Computed values

PBEsol on rescaled r²SCAN geometries run on Ta4N5 (space group I4/m), interstitial H, most stable site, H taken from H2 gas (remark: not checked against measurements) finished: energy of solution ΔE_sol (ZPE not included) = 1.08 eV, ZPE-corrected solution energy (ZPE from r2SCAN) = 1.26 eV
PBEsol ΔSCF on r²SCAN+rVV10 geometries run on α-cristobalite SiO2(101) surface with 4.9 single silanol groups per nm², O atom (in C4H10GaO3; bonded to H and O; donating an H bond to O) of the adsorbed product of the step O-GaEt2* + O3 → O-GaEt(CH2CH2-OOOH)* (earlier: GaEt3 binds at O-H and loses Et as C2H6), adsorbed at an areal density of 0.61/nm² (remark: not checked against measurements; the product may have lower forms; less sure, as electrons probably drifted into a level that the hole pulls down) finished: chemical shift ΔEb of the oxygen 1s binding energy relative to oxygen bonded to oxygen in O3 vapour = -3.20 eV
B3LYP-D4/C-PCM run on second transition state in the aqueous cleavage of the Si-O bond of SiF-O at a corner of the cube Si8O12, whose other corners bear H (a cluster model of SiO2) by water (helped by H3PO4), 3 further explicit waters, etchant at 1 mol/L, associative path; at this point: Si-O breaks and 2 H transfers finished: internuclear distance of the scissile Si–O bond to the leaving group = 1.904 Å, modulus of the imaginary frequency ωi = 518 1/cm
binary-encounter-Bethe (BEB) theory on Hartree-Fock orbitals with an ωB97M-V threshold run on gaseous ZnCl(OtBu), name: (tert-butoxo)chlorozinc (remark: this method missed its lab check) finished: peak value of the total electron ionisation cross-section Q_ion = 17.2 Å²
DFT-PBEsol run on Sb-for-Si substitution at the metastable coincidence interface of tetragonal MoSi2(110) and O-terminated low quartz SiO2(0001), one impurity atom per 1.59 nm², near-coincidence match of 9:7 surface cells, in-plane rotation 19°, misfit accommodated by straining SiO2 4.4% and 4% (remark: not checked against measurements; an idealized interface, with no sites tried inside the SiO2; the partner has distorted; the clean interface may be only metastable; the solute relaxes over 1 Å off that site) finished: segregation energy at the most stable site, relative to a substitutional site in bulk MoSi2 (negative = favorable segregation) = -1.75 eV
DFT-PBEsol run on a single Sn adatom on Zn(0001) (remark: the same calculation in r2SCAN+rVV10 missed its lab check on barriers) finished: Ea for hopping along the fast-diffusion direction = 0.066 eV
DD-RSH-CAM run on α-Al2O3, O-site C (remark: the carriers may be the host's own; a charge may not be stable; the host's gap may be too wide) finished: (+5/+4) CTL above the VBM = 2.12 eV, (+5/+4) CTL below the CBM = 7.87 eV
DD-r²SCAN run on Si-I, substitutional Au dopant paired with a native Si interstitial, M_tot = 1 μ_B at q = 0, M_tot = 0 μ_B at q = -1, metastable state at q = -1 (remark: it has rearranged away from the named sites; one charge is never the lowest (negative U); such values missed their lab check) finished: Eem^vert (e⁻ capture, initial q = 0) = 0.07 eV, E_opt (vertical), electron photoionization to the conduction band from charge -1 = 0.08 eV, classical (Franck-Condon) emission energy for radiative hole capture at charge -1 = 1.06 eV, E_abs for hole photoemission to the valence band from q = 0 (vertical) = 1.08 eV
ωB97M-V/SMD//B3LYP-D4 run on second transition state in the aqueous cleavage of the Si-N bond of Si(OPO(OH)2)(OH)2-NHSiH3 (a cluster model of nitride in phosphoric acid) by HF with HCl, 3 further explicit waters, etchant at 1 mol/L, its parts already together, associative path; at this point: Si-N breaks finished: Wiberg bond index (WBI) for the Si-N bond to the departing group = 0.19, q_IAO(central Si) = 1.96 e, IAO-derived partial atomic charge on the N being displaced = -0.98 e
DFT (r2SCAN) run on diffusion of the pair of substitutional P and a vacancy on Ni sites along the Σ9 (221)[1-10] symmetric tilt grain boundary in CsCl-type NiAl (remark: not checked against measurements; a path might leave an antisite behind; a lower path may exist) finished: activation energy for migration along [11-4] = 2.70 eV, migration barrier along the easiest direction, referenced to bulk = 0.17 eV, migration barrier in the easiest direction minus the bulk's, plus the segregation energy = -1.75 eV
DFT (r2SCAN) run on amorphous InZnO_x (In/Zn = 1/5), O atom (bonded to 3 Zn; 3.21 Å from the defect) at an O vacancy (charge 0; the missing O was bonded to 4 Zn; nearest metals Zn at 1.6 Å, Zn at 1.7 Å, Zn at 1.8 Å, Zn at 2.0 Å and Zn at 3.4 Å) (remark: such values missed their lab check; a learned potential made the glass) finished: ¹⁷O quadrupole coupling constant (C_Q) = 4.62 MHz, ηQ = 0.47
optB88-vdW//rev-vdW-DF2 run on AlI3 adsorbed on Al/Sc-terminated Al3Sc(111) precovered with 3.0 (Cp) per nm², 2.03 nm² cell (remark: the same calculation in rev-vdW-DF2 missed its lab check on clean surfaces; an adsorbed state may be short-lived; may include a further rebuilding of the surface) finished: adsorption energy, with more negative values meaning stronger binding = -1.23 eV
binary-encounter-Bethe (BEB) theory on G0W0 levels//ωB97X-D3(BJ) run on gaseous V(SiMe3)Cl3, name: trichloro(trimethylsilyl)vanadium (remark: not checked against measurements) finished: total electron impact ionisation cross-section at 10 eV = 0.136 Å², total electron impact ionisation cross-section at 12 eV = 0.637 Å², total electron impact ionisation cross-section at 15 eV = 3.81 Å², total electron impact ionisation cross-section at 20 eV = 10.5 Å², total electron impact ionisation cross-section at 30 eV = 19.2 Å², total electron impact ionisation cross-section at 50 eV = 25.9 Å²
hybrid DFT (HSE06) run on Hf1 O4 Zr1 (space group Pc, no. 7), O-site F paired with Zr-site Y, polar orthorhombic phase, Hf and Zr in alternate (001) planes, charge +1, spin 1/2, on the O site with 1 Hf and 2 Zr at a mean 2.11 Å, about C1 symmetry, nucleus: Zr with 7 O at 1.99 to 2.27 Å, 3.11 Å from the atom with the most spin (remark: a lower, rearranged state exists; the isotropic part is numerically unsure by about 3 MHz; the isotropic part lacks core polarization) finished: ⁹¹Zr principal hyperfine coupling constant of smallest magnitude = 2.14 MHz, intermediate-magnitude principal value of the ⁹¹Zr hyperfine tensor = 2.88 MHz, zirconium-91 principal hyperfine coupling (largest in magnitude) = 3.08 MHz
DFT-PBEsol run on polar orthorhombic ZrO2 (space group 29) with cation-site Nd at 6.25% and compensating O vacancies on 1.56% of the O sublattice, ε_biax = -2%, (001) film, one Zr30Nd2O63 SQS, monodomain, axes: 1 long, 3 along P (P = 0 in fluorite) (remark: not checked against measurements) finished: C44 = 78 GPa, C55 = 80 GPa, C66 = 118 GPa
ωB97M-V/SMD//B3LYP-D4 run on breaking of the Si-N bond of Si(SiH3)2(NH2)-NHSiH3 by HF in water (silicon-rich nitride cluster model), plus 3 explicit H2O, etchant conc. 1 M, proceeding associatively (remark: this method missed its lab check; no saddle was found, so a constrained structure stands in for it) finished: electronic energy ΔE of the third TS (rupture of the Si–N bond) measured from the isolated reactants = -54.2 kJ mol⁻¹
ωB97X-D3(BJ) run on gaseous Mg(NH2)(NHtBu), name: amido(tert-butylamido)magnesium finished: zero-point energy = 4.405 eV
PBEsol on HSE06 geometries run on 4H-SiC, Si-site B paired with antisite C on the Si sublattice, 4H polytype, charge 0, spin 1/2, on the quasi-cubic site of Si and the quasi-cubic site of Si, about C1 symmetry, nucleus: Si with 4 C at 1.86 to 1.92 Å, 1.92 Å from the atom with the most spin finished: atomic spin population (Voronoi partitioning) = 0.015 electrons
r²SCAN ΔSCF on r²SCAN+rVV10 geometries run on amorphous HfO2 with 6.7 OH per nm², F atom (bonded to Hf of the surface) of reacted ClF3 (split into ClF (with no bond to the surface) and 2 × F (on Hf)), coverage 0.84 per nm² (remark: not checked against measurements; one small patch, and a learned potential made the glass; other products may be lower) finished: F 1s CLS relative to gas-phase ClF3 (F bonded to Cl, averaged over 3 atoms) = -4.94 eV, initial-state part of the F 1s BE shift, referenced to F bonded to Cl in gaseous ClF3, mean over 3 such atoms = -3.44 eV, final-state (screening) contribution to the F 1s binding-energy shift relative to F bonded to Cl in gaseous ClF3, averaged over 3 such atoms = -1.50 eV
HSE06 on r²SCAN+rVV10 geometries run on polar orthorhombic HfO2 (space group 29) with cation-site La at 6.25% and compensating O vacancies on 1.56% of the O sublattice, +3% biaxially strained (111) film, disorder represented by a single Hf30La2O63 SQS, concerted polarization flip along the tetragonal pathway (remark: not checked against measurements; probably an upper bound; the tetragonal structure is no minimum here, so the path may pass by others) finished: ferroelectric switching energy barrier = 41.3 meV per formula unit
DD-PBE0 on HSE06 geometries run on zinc-blende InP (space group F-43m, no. 216), antisite In on the P sublattice, charge +2, spin 1, about C3v symmetry, nucleus: P with 4 In at 2.52 to 2.57 Å, 4.3 Å from the atom with the most spin, mean of 6 alike (remark: the ground state is unsure) finished: atomic spin population (Voronoi partitioning) = 0.061 electrons
DFT (r2SCAN) run on wurtzite GaN, N-site S paired with a N vacancy, charge +1, C1 symmetry, local vibrational mode: the 3rd highest of 3, in a phonon gap (remark: its lab check passed, but had no case like this) finished: harmonic wavenumber ν̃ = 364 1/cm, ω_harm (³²S → ³⁴S at the defect S atom) = 356 1/cm
r²SCAN+rVV10 run on a shorted capacitor of tetragonal (P4mm) PbZr0.5Ti0.5O3 (001) between Co-ended CoAl(001) electrodes, 17 cation planes thick, ending in PbO, ordered alloy, CsCl-type CoAl strained to fit the film, abrupt single-domain model, planes counted from the interface that the polarization points away from (remark: not checked against measurements) finished: out-of-plane polar off-centering of cations relative to anions in cation plane 7 = 0.45 Å, out-of-plane polar off-centering of cations relative to anions in cation plane 8 = 0.34 Å, out-of-plane polar off-centering of cations relative to anions in cation plane 9 = 0.45 Å, out-of-plane polar off-centering of cations relative to anions in cation plane 10 = 0.34 Å, out-of-plane polar off-centering of cations relative to anions in cation plane 11 = 0.45 Å, out-of-plane polar off-centering of cations relative to anions in cation plane 12 = 0.34 Å
RPBE on r²SCAN geometries run on surface obtained by adding 1.2 Cl atoms per nm² to bare Al(111), recoil ejection of AlCl from the surface, kick along the outward normal to the group fragment of 1 Al and 1 Cl as a whole, which has 6 Al-Al bonds to the surface and whose Al lies 2.18 Å below the highest atom, 0.83 nm² cell at 0 K (remark: the same calculation in r2SCAN missed its lab check on differences between elements' cohesive energies) finished: frozen-atom removal energy (to take neutral fragment of 1 Al and 1 Cl far away with every atom frozen) = 1.83 eV